Computed values

SiCl<sub>2</sub> [Pnma] was studied in r²SCAN+rVV10, where its incompressibility equals 12 GPa.
C<sub>11</sub>H<sub>14</sub>N<sub>2</sub>O<sub>3</sub> [P1] was studied in r²SCAN+rVV10, where its heat of formation equals -0.21 eV per atom.